TiN(111) with a monolayer of O occupying the next N sites and an H:O ratio of 1:3 in that layer, versus amorphous SiO2 with 4.1 OH per nm², initial uptake of tricarbonyl(trimethylenemethane)ruthenium after the inhibitor trimethoxy(propyl)silane (100 Pa; a layer with a one-molecule gap in each cell wherever it stays), P_prec = 10 Pa
functional: transition-state theory on rev-vdW-DF2//r²SCAN+rVV10 (no better than guessing on published processes)
remark: this method missed its lab check on sticking probabilities; first steps on ideal surfaces, not a film's selectivity; one patch of a glass that a learned potential made; the reference surface relaxed to a lower form; the slab has a lower form; this approach missed its lab check on selectivity; uptake on oxidised TiN is rough
log10 of the uptake rate on oxidised TiN over that on SiO2 (150 °C): -7.4